{"formula": "low-density a-InGaZnO₄ (ρ = 5.53 g/cm³)", "case": "O atom (neighbours Zn at 2.00 Å (which has 4 O), Zn at 2.15 Å (3 O), In at 2.15 Å (5 O), In at 2.25 Å (5 O); 2.05 Å from the defect) at an O vacancy holding one H (charge -1; as H on metal; the missing O was bonded to 2 In and 1 Zn; nearest metals In at 2.0 Å, In at 2.1 Å, Zn at 2.7 Å, Zn at 3.5 Å and In at 3.6 Å)", "xc": "LAK on r²SCAN geometries", "remark": "such values missed their lab check; a learned potential made the glass; it may ionize in a larger cell; metals trap two of the electrons, and in HSE06 such forms are almost never as stable as charge +1", "¹⁷O quadrupolar coupling constant C_Q [MHz]": -2.75, "electric field gradient asymmetry parameter": 0.29}